Relaxed structures from a DFT study of the reaction In-O + NH3 → In-NH2 + H-O of one molecule with one In-O bond in amorphous InGaZnO4

They can include metastable forms, forms that only their symmetry keeps from distorting, and reference structures, such as a clean host or a free molecule. Many lattices were held, and may come from another functional. Learned potentials proposed many of the starting structures, and made any amorphous part.

A cell of the film with the gas or its products, at a minimum along the reaction's path (15 Ga, 3 H, 15 In, 1 N, 60 O and 15 Zn atoms), relaxed in r2SCAN+rVV10:
109
Lattice="10.9419 -0.1545 -0.3054 -0.1543 10.8275 0.1585 -0.3011 0.157 10.7519" pbc="T T T"
Zn 6.948 0.894 0.026
In 5.332 5.608 0.163
O 7.51 9.871 0.308
O 1.761 9.473 0.383
O 0.257 3.665 0.493
N 10.528 7.676 0.648
Zn 5.673 8.737 0.683
Ga 3.125 0.071 0.753
O 1.699 6.077 0.774
In 10.186 1.47 0.863
H 0.314 7.106 0.861
H 9.633 7.209 0.855
O 8.137 6.353 1.045
O 2.965 2.036 1.18
O 4.264 7.222 1.15
O 4.685 10.423 1.242
O 6.291 1.951 1.504
Ga 4.694 2.91 1.506
O 9.007 3.206 1.53
O 9.941 10.414 1.747
O 4.867 4.693 2.142
In 0.534 9.176 2.31
Ga 8.285 9.751 2.3
In -0.021 4.329 2.507
In 2.994 6.227 2.544
O 6.569 8.947 2.527
O 2.117 10.639 2.714
Zn 7.705 2.63 2.813
Ga 8.572 6.639 2.793
In 5.69 0.194 2.886
O 0.237 2.242 3.095
In 2.32 1.829 3.179
O 9.274 8.36 3.247
O 7.793 0.439 3.255
O 2.006 4.462 3.266
O 9.996 5.6 3.346
O 1.825 7.831 3.259
O 4.441 1.878 3.458
Ga 5.691 5.075 3.78
O 7.031 6.407 3.779
O 4.531 6.775 4.049
Ga 5.966 8.013 3.988
Zn 2.823 9.246 4.099
O 6.74 3.58 4.157
O 4.681 9.582 4.423
Zn 10.351 8.945 4.897
O 4.407 4.437 5.111
O 9.758 10.718 5.125
In -0.173 2.012 5.202
O 2.092 2.074 5.246
O 8.764 2.332 5.187
Ga 8.19 0.486 5.252
In 5.266 2.528 5.349
Zn 10.242 5.754 5.274
In 2.314 4.247 5.354
O 1.451 9.6 5.478
O 6.333 0.619 5.632
O 6.751 8.45 5.659
O 0.227 4.166 5.828
Zn 4.247 6.492 5.96
O 8.434 5.516 6.139
O 10.588 7.468 6.152
Ga 8.229 3.69 6.337
Ga 5.177 9.773 6.284
O 2.394 6.015 6.497
In 1.989 0.417 6.648
Ga 7.368 6.963 6.617
O 4.061 0.302 6.908
O 3.911 8.294 6.863
O 6.58 3.129 6.988
In 1.734 8.004 6.996
O 0.374 1.631 7.317
O 5.737 6.337 7.287
O 8.349 0.308 7.368
O 3.917 3.598 7.611
Zn 6.735 1.296 7.667
Zn 0.21 3.596 7.69
O 9.265 3.327 7.913
Zn 5.652 4.506 8.032
Zn 10.114 7.611 8.117
O 5.886 9.528 8.07
Zn 2.853 5.116 8.244
O 1.518 9.751 8.246
Zn 9.7 1.355 8.305
O 8.137 7.556 8.26
Ga 4.939 7.827 8.511
Ga 4.12 10.686 8.896
O 0.932 7.055 8.975
In 7.797 9.622 9.034
O 1.353 4.207 9.086
O 9.896 9.346 9.121
O 5.555 1.2 9.154
Zn 4.033 2.519 9.185
O 3.765 6.447 9.238
O 2.897 0.915 9.628
O 6.785 4.892 9.655
O 9.504 5.673 9.653
O 3.963 9.067 9.701
Ga 0.555 10.409 9.664
Ga 7.754 6.541 9.92
O 8.403 1.718 10.023
In 8.582 3.793 10.033
O 6.114 7.512 10.038
O 0.172 1.257 10.146
Ga 0.409 5.484 10.138
Zn 1.513 2.734 10.405
In 2.432 7.795 10.402
O 4.248 3.835 10.545
H 10.112 8.364 10.516

A cell of the film after the reaction (15 Ga, 3 H, 15 In, 1 N, 60 O and 15 Zn atoms), relaxed in r2SCAN+rVV10:
109
Lattice="10.9419 -0.1545 -0.3054 -0.1543 10.8275 0.1585 -0.3011 0.157 10.7519" pbc="T T T"
Zn 6.93 0.994 -0.067
H 7.969 9.663 0.005
H 9.638 9.891 0.069
In 5.378 5.525 0.176
O 0.327 3.534 0.527
O 1.578 9.319 0.455
O 7.367 10.031 0.671
Zn 5.652 8.697 0.789
Ga 2.945 -0.021 0.857
In 10.246 1.447 0.876
O 1.671 6.054 0.94
O 8.992 7.072 0.876
O 4.315 7.124 1.239
O 2.886 1.994 1.264
O 4.459 10.207 1.414
O 6.195 1.845 1.486
Ga 4.615 2.825 1.464
O 9.065 3.195 1.513
O 9.946 10.365 1.748
O 4.793 4.578 2.17
In 0.441 9.022 2.444
In 0.123 4.285 2.514
Ga 8.352 9.774 2.545
In 3.034 6.125 2.627
Ga 8.782 6.702 2.644
Zn 7.702 2.57 2.663
O 6.617 8.962 2.676
O 1.967 10.57 2.808
In 5.662 0.056 2.891
O 0.23 2.209 3.125
In 2.303 1.778 3.248
O 7.768 0.495 3.275
O 10.046 5.525 3.262
O 7.087 6.314 3.294
O 1.863 7.767 3.291
O 9.474 8.361 3.298
O 2.098 4.371 3.432
O 4.418 1.708 3.477
Ga 5.771 4.995 3.718
O 6.774 3.486 4.032
Ga 6.112 7.86 4.017
O 4.676 6.632 4.116
Zn 2.794 9.232 4.151
O 4.686 9.427 4.532
O 9.738 10.691 4.992
Ga 8.207 0.535 5.215
In -0.154 1.995 5.225
O 8.784 2.341 5.185
In 5.405 2.373 5.18
Zn 10.277 5.581 5.157
O 2.104 1.968 5.297
O 4.591 4.322 5.252
Zn 10.368 8.97 5.457
O 6.332 0.5 5.618
In 2.451 4.114 5.553
O 7.065 8.174 5.58
O 1.503 9.529 5.651
O 0.314 4.083 5.862
O 8.414 5.324 5.999
Zn 4.242 6.635 5.979
Ga 8.232 3.558 6.442
O -0.186 7.306 6.404
Ga 5.064 9.762 6.364
O 2.502 5.985 6.558
Ga 7.408 6.715 6.627
In 1.944 0.385 6.742
O 4.05 0.266 7
O 6.532 2.995 6.999
O 3.951 8.278 7.02
O 8.362 0.49 7.246
In 1.778 7.97 7.153
O 0.354 1.621 7.337
Zn 5.258 4.415 7.323
O 5.744 6.252 7.325
O 3.574 3.503 7.581
O 10.276 9.208 7.619
Zn 6.586 1.09 7.68
Zn 0.241 3.599 7.73
O 6.122 9.348 7.921
O 9.29 3.322 7.975
Zn 10.188 7.077 8.016
O 8.221 7.266 8.234
In 8.222 9.39 8.188
Zn 9.711 1.366 8.364
Zn 2.807 5.186 8.389
O 1.843 9.788 8.507
Ga 5.083 7.819 8.63
Ga 3.759 10.62 9.001
Zn 4.116 2.505 9.143
O 1.09 7.012 9.056
O 5.439 1.043 9.161
O 1.356 4.167 9.16
O 3.851 6.451 9.319
O 9.667 5.631 9.584
Ga 0.249 10.041 9.575
O 2.865 1.002 9.821
O 4.104 9.038 9.806
O 8.416 1.698 10.045
N 9.395 9.387 10.04
O 0.12 1.046 10.094
In 8.648 3.787 10.069
Ga 7.904 6.621 10.08
O 6.974 4.991 10.159
O 6.221 7.522 10.191
Zn 1.513 2.522 10.299
Ga 0.495 5.416 10.299
O 4.242 3.783 10.518
In 2.489 7.774 10.547
H 9.351 8.485 10.55

A cell of the film with the gas or its products, at a minimum along the reaction's path (15 Ga, 3 H, 15 In, 1 N, 60 O and 15 Zn atoms), relaxed in r2SCAN+rVV10:
109
Lattice="10.9419 -0.1545 -0.3054 -0.1543 10.8275 0.1585 -0.3011 0.157 10.7519" pbc="T T T"
Zn 6.908 0.86 -0.103
O 7.335 9.792 -0.034
In 5.384 5.434 0.147
O 1.653 9.384 0.387
O 0.257 3.528 0.526
Zn 5.528 8.613 0.641
Ga 3.034 -0.014 0.825
In 10.072 1.209 0.939
O 1.675 5.933 1.003
O 8.781 7.266 0.993
O 2.959 1.948 1.179
O 4.399 6.992 1.207
O 4.572 10.232 1.301
O 6.29 1.8 1.435
Ga 8.281 9.049 1.378
Ga 4.692 2.756 1.474
O 9.055 3.041 1.54
O 9.807 10.036 1.547
O 4.826 4.509 2.192
In 0.562 9.057 2.286
O 6.737 8.937 2.437
In 0.068 4.034 2.549
O 2.36 8.068 2.582
In 3.065 6.017 2.656
Ga 8.94 6.551 2.748
O 1.982 10.652 2.737
In 5.821 0.028 2.797
Zn 7.744 2.47 2.765
O 0.146 1.954 3.119
In 2.325 1.813 3.202
O 7.183 6.336 3.271
O 10.083 7.944 3.309
O 4.479 1.675 3.4
O 2.118 3.99 3.388
O 9.909 5.154 3.411
O 7.691 0.619 3.483
Ga 5.848 5.011 3.691
Ga 6.205 7.898 3.901
H 0.827 7.106 3.962
Zn 2.906 9.259 3.981
O 6.896 3.563 4.077
O 4.775 6.606 4.079
N 1.472 6.368 4.244
H 0.922 5.525 4.351
O 4.813 9.4 4.422
In 10.737 1.752 4.947
In 5.542 2.332 5.078
Zn 10.412 8.792 5.055
O 4.589 4.242 5.22
H 1.859 6.542 5.171
O 9.785 10.564 5.224
Ga 8.195 0.365 5.306
O 2.024 1.822 5.275
O 8.778 2.216 5.404
Zn 10.182 5.557 5.397
O 7.085 8.192 5.512
O 1.551 9.303 5.468
In 2.495 3.909 5.616
O 6.288 0.47 5.77
O 0.328 4.039 5.906
Zn 4.256 6.555 5.913
O 8.359 5.335 6.097
O 10.619 7.253 6.328
Ga 5.017 9.711 6.305
Ga 8.234 3.557 6.523
In 1.857 0.206 6.606
O 2.531 5.86 6.603
Ga 7.4 6.809 6.666
O 3.863 8.187 6.91
O 3.924 0.12 6.958
O 6.527 2.999 7.013
In 1.745 7.85 7.205
Zn 5.218 4.377 7.263
O 5.727 6.222 7.295
O 8.328 0.255 7.387
O 0.332 1.513 7.399
O 3.546 3.426 7.565
Zn 6.621 1.137 7.669
Zn 0.251 3.467 7.765
O 5.915 9.255 7.914
O 9.299 3.312 8.056
O 8.154 7.341 8.286
Zn 10.154 7.351 8.341
O 1.42 9.661 8.288
Zn 9.649 1.295 8.372
Zn 2.784 5.083 8.429
Ga 4.953 7.695 8.562
In 7.801 9.433 8.8
Ga 3.882 10.576 8.945
O 5.411 1.032 9.109
Zn 3.983 2.421 9.147
O 1.064 6.94 9.147
O 1.324 4.113 9.196
O 3.806 6.354 9.326
O 9.816 9.101 9.251
O 2.784 0.838 9.695
O 3.909 8.938 9.709
Ga 0.4 10.253 9.7
O 9.603 5.686 9.795
O 8.376 1.639 10.035
In 8.674 3.725 10.148
Ga 7.887 6.598 10.099
O 6.164 7.441 10.099
O 0.076 1.105 10.224
O 7.029 4.96 10.335
Ga 0.459 5.385 10.331
Zn 1.453 2.549 10.414
O 4.307 3.685 10.502
In 2.436 7.691 10.699

A cell of the film with the gas or its products, at a minimum along the reaction's path (15 Ga, 3 H, 15 In, 1 N, 60 O and 15 Zn atoms), relaxed in r2SCAN+rVV10:
109
Lattice="10.9419 -0.1545 -0.3054 -0.1543 10.8275 0.1585 -0.3011 0.157 10.7519" pbc="T T T"
Zn 6.931 0.852 -0.107
O 7.332 9.781 -0.02
In 5.378 5.427 0.155
O 1.636 9.382 0.383
O 0.265 3.499 0.534
Zn 5.529 8.603 0.64
Ga 3.027 -0.025 0.804
In 10.106 1.247 0.933
O 1.65 5.894 1.041
O 8.767 7.274 0.978
O 2.965 1.942 1.167
O 4.391 6.979 1.225
O 4.554 10.206 1.32
O 6.299 1.786 1.429
Ga 8.298 9.064 1.403
Ga 4.703 2.744 1.46
O 9.818 10.07 1.513
O 9.068 3.079 1.558
O 4.838 4.491 2.187
In 0.533 9.054 2.299
O 6.739 8.927 2.442
O 2.332 8.058 2.55
In 0.105 4.071 2.554
In 3.068 5.998 2.685
Ga 8.912 6.572 2.733
O 1.967 10.659 2.722
In 5.836 0.022 2.786
Zn 7.757 2.463 2.76
O 0.165 1.983 3.121
In 2.335 1.825 3.189
O 7.175 6.324 3.286
O 9.967 8.025 3.286
O 4.483 1.665 3.392
O 2.132 4.03 3.403
O 9.987 5.248 3.384
O 7.701 0.613 3.478
Ga 5.845 4.992 3.696
H 0.639 6.423 3.819
Ga 6.188 7.89 3.901
Zn 2.933 9.311 3.906
O 6.901 3.548 4.076
O 4.769 6.59 4.083
N 1.53 6.497 4.321
O 4.81 9.395 4.407
H 1.629 7.486 4.555
In 10.746 1.744 4.945
In 5.548 2.312 5.074
Zn 10.406 8.773 5.051
O 4.591 4.224 5.216
H 1.458 6.002 5.208
O 9.793 10.555 5.225
Ga 8.204 0.357 5.304
O 2.037 1.805 5.261
O 8.784 2.208 5.405
Zn 10.179 5.534 5.381
O 1.563 9.274 5.428
O 7.014 8.19 5.541
In 2.496 3.886 5.616
O 6.297 0.447 5.766
O 0.327 4.031 5.9
Zn 4.214 6.527 5.907
O 8.35 5.329 6.084
O 10.618 7.234 6.323
Ga 5.033 9.676 6.297
Ga 8.234 3.549 6.522
In 1.867 0.179 6.59
O 2.518 5.815 6.643
Ga 7.377 6.79 6.668
O 3.93 0.091 6.949
O 3.859 8.163 6.908
O 6.529 2.984 7.005
In 1.745 7.807 7.21
Zn 5.215 4.359 7.258
O 5.708 6.203 7.299
O 8.332 0.24 7.393
O 0.345 1.507 7.384
O 3.554 3.39 7.56
Zn 6.625 1.124 7.662
Zn 0.25 3.459 7.76
O 5.888 9.26 7.944
O 9.297 3.306 8.054
O 8.142 7.328 8.281
Zn 10.146 7.342 8.339
O 1.381 9.632 8.255
Zn 9.654 1.288 8.368
Zn 2.81 5.037 8.451
Ga 4.93 7.676 8.57
In 7.789 9.421 8.812
Ga 3.917 10.55 8.936
O 5.428 1.019 9.11
Zn 3.987 2.393 9.146
O 1.319 4.102 9.197
O 1.05 6.934 9.177
O 3.787 6.34 9.347
O 9.802 9.084 9.256
O 2.801 0.81 9.681
O 3.887 8.918 9.718
Ga 0.389 10.232 9.687
O 9.597 5.673 9.805
O 8.389 1.645 10.046
Ga 7.877 6.594 10.096
O 6.15 7.432 10.098
O 0.084 1.095 10.197
In 8.669 3.728 10.153
O 7.02 4.956 10.333
Ga 0.458 5.376 10.331
Zn 1.457 2.534 10.398
O 4.309 3.673 10.49
In 2.416 7.684 10.744

A cell of the film with the gas or its products, at a minimum along the reaction's path (15 Ga, 3 H, 15 In, 1 N, 60 O and 15 Zn atoms), relaxed in r2SCAN+rVV10:
109
Lattice="10.9419 -0.1545 -0.3054 -0.1543 10.8275 0.1585 -0.3011 0.157 10.7519" pbc="T T T"
Zn 6.868 0.877 -0.052
O 7.36 9.819 0.026
In 5.392 5.476 0.173
O 1.673 9.323 0.446
O 0.121 3.588 0.492
Zn 5.587 8.683 0.602
In 9.984 1.175 0.944
O 1.707 6.108 0.938
O 8.77 7.253 0.992
Ga 2.891 10.776 0.955
O 2.944 1.837 1.157
O 4.394 7.134 1.155
O 4.587 10.24 1.297
O 6.206 1.848 1.455
Ga 4.59 2.798 1.531
Ga 8.309 9.037 1.46
O 9.856 10.005 1.451
O 8.936 3.025 1.553
In 10.811 3.796 2.232
O 4.8 4.586 2.217
In 0.521 8.985 2.352
O 6.727 8.946 2.452
O 1.997 3.703 2.647
In 3.164 6.236 2.552
O 2.005 10.548 2.741
In 5.779 0.055 2.814
Zn 7.639 2.473 2.808
Ga 8.925 6.574 2.762
O 2.078 7.931 3.095
In 2.24 1.664 3.216
O 0.041 1.886 3.156
O 7.191 6.315 3.295
O 9.819 8.113 3.306
O 4.408 1.719 3.418
H 2.263 4.275 3.393
O 10.097 5.312 3.383
O 7.68 0.601 3.45
Ga 5.81 5.04 3.744
H 1.047 5.735 3.926
Ga 6.255 7.923 3.922
O 6.816 3.566 4.13
O 4.825 6.678 4.119
Zn 2.879 9.304 4.129
N 2.007 5.573 4.253
O 4.797 9.463 4.431
H 2.151 6.379 4.855
In 10.709 1.78 5.009
Zn 10.364 8.849 5.041
In 5.416 2.37 5.144
Ga 8.16 0.405 5.292
O 1.998 1.963 5.281
O 4.515 4.286 5.262
O 9.749 10.615 5.276
O 8.738 2.258 5.371
Zn 10.251 5.605 5.386
O 7.097 8.261 5.531
O 1.486 9.469 5.54
O 6.281 0.538 5.774
In 2.412 4.04 5.819
Zn 4.239 6.602 5.937
O 0.239 4.055 6.004
O 8.384 5.382 6.062
O 10.614 7.308 6.273
Ga 5.035 9.772 6.303
Ga 8.201 3.606 6.483
Ga 7.427 6.849 6.649
In 1.862 0.313 6.702
O 2.555 5.978 6.779
O 3.938 0.215 6.935
O 3.883 8.274 6.886
O 6.501 3.065 7.023
In 1.729 7.921 7.138
Zn 5.197 4.439 7.311
O 5.746 6.278 7.287
O 8.314 0.3 7.405
O 0.328 1.574 7.446
Zn 6.644 1.221 7.699
O 3.539 3.481 7.65
Zn 0.182 3.528 7.864
O 5.921 9.341 7.932
O 9.224 3.315 8.049
O 8.154 7.399 8.27
Zn 10.149 7.395 8.302
O 1.434 9.674 8.331
Zn 9.646 1.299 8.398
Zn 2.754 5.128 8.55
Ga 4.994 7.742 8.536
In 7.807 9.484 8.837
Ga 3.935 10.626 8.914
O 5.415 1.109 9.129
O 1.032 6.937 9.076
Zn 3.926 2.447 9.238
O 9.828 9.133 9.238
O 1.299 4.137 9.273
O 3.861 6.399 9.334
O 2.779 0.808 9.657
O 3.954 8.989 9.674
O 9.575 5.721 9.751
Ga 0.418 10.258 9.761
O 8.336 1.649 10.044
In 8.634 3.74 10.119
Ga 7.891 6.627 10.082
O 6.184 7.479 10.086
O 0.069 1.119 10.262
O 7.005 4.988 10.31
Ga 0.421 5.454 10.37
Zn 1.39 2.604 10.526
In 2.453 7.724 10.499
O 4.19 3.76 10.57

A cell of the film after the reaction (15 Ga, 3 H, 15 In, 1 N, 60 O and 15 Zn atoms), relaxed in r2SCAN+rVV10:
109
Lattice="10.9419 -0.1545 -0.3054 -0.1543 10.8275 0.1585 -0.3011 0.157 10.7519" pbc="T T T"
Zn 6.892 0.837 -0.081
O 7.362 9.788 0.011
In 5.394 5.46 0.196
O 1.67 9.328 0.438
O 0.171 3.499 0.494
Zn 5.566 8.648 0.626
In 10.043 1.205 0.906
O 1.762 5.957 0.922
O 8.791 7.268 0.98
Ga 2.877 10.78 0.99
O 2.942 1.888 1.17
O 4.389 7.075 1.218
O 4.568 10.221 1.316
O 6.259 1.787 1.446
Ga 4.67 2.746 1.51
O 8.946 3.015 1.54
Ga 8.314 9.05 1.455
O 9.85 10.038 1.465
H 2.209 3.753 1.719
In 10.803 3.828 2.215
O 4.836 4.529 2.209
O 6.73 8.926 2.447
In 0.516 9.01 2.356
In 3.139 6.105 2.623
O 2.038 3.848 2.672
Ga 8.919 6.583 2.748
In 5.796 0.018 2.821
Zn 7.681 2.431 2.818
O 1.986 10.587 2.753
O 2.145 7.952 2.913
O 0.085 1.939 3.147
In 2.272 1.72 3.218
O 7.185 6.297 3.256
O 9.835 8.106 3.301
O 4.436 1.694 3.396
O 10.057 5.302 3.379
O 7.692 0.566 3.467
Ga 5.831 5.01 3.739
H 1.011 5.722 3.878
Ga 6.256 7.894 3.921
O 6.839 3.535 4.125
O 4.84 6.641 4.132
Zn 2.887 9.256 4.077
N 1.931 5.702 4.321
O 4.801 9.425 4.439
H 1.908 6.57 4.854
In 10.713 1.779 4.986
Zn 10.367 8.82 5.049
In 5.428 2.344 5.133
O 4.53 4.257 5.23
Ga 8.174 0.368 5.305
O 2.02 1.986 5.267
O 9.778 10.599 5.265
O 8.74 2.224 5.377
Zn 10.241 5.591 5.377
O 7.154 8.222 5.504
O 1.504 9.407 5.513
In 2.406 4.102 5.71
O 6.273 0.506 5.769
Zn 4.209 6.598 5.927
O 0.227 4.039 5.964
O 8.376 5.358 6.063
O 10.624 7.283 6.285
Ga 5.017 9.751 6.313
Ga 8.202 3.58 6.479
In 1.856 0.289 6.632
Ga 7.414 6.825 6.654
O 2.57 5.952 6.823
O 3.925 0.194 6.942
O 3.87 8.258 6.901
O 6.503 3.033 7.025
In 1.735 7.889 7.182
Zn 5.195 4.423 7.26
O 5.731 6.261 7.284
O 8.309 0.263 7.391
O 0.34 1.551 7.415
O 3.549 3.446 7.605
Zn 6.624 1.175 7.683
Zn 0.198 3.51 7.814
O 5.938 9.272 7.904
O 9.244 3.298 8.035
O 8.153 7.345 8.285
Zn 10.138 7.353 8.3
O 1.491 9.693 8.323
Zn 9.643 1.278 8.362
Ga 4.98 7.716 8.55
Zn 2.813 5.064 8.553
In 7.803 9.445 8.828
Ga 3.847 10.597 8.924
O 5.405 1.033 9.119
O 1.019 6.948 9.121
Zn 4.018 2.443 9.181
O 1.309 4.104 9.232
O 9.83 9.104 9.2
O 3.848 6.38 9.366
O 2.772 0.849 9.697
O 3.94 8.967 9.696
Ga 0.42 10.212 9.735
O 9.58 5.671 9.795
O 8.347 1.632 10.024
In 8.63 3.718 10.104
Ga 7.886 6.607 10.099
O 6.175 7.459 10.103
O 0.059 1.072 10.206
O 7.007 4.97 10.33
Ga 0.435 5.404 10.333
Zn 1.44 2.484 10.359
O 4.236 3.719 10.555
In 2.457 7.684 10.587
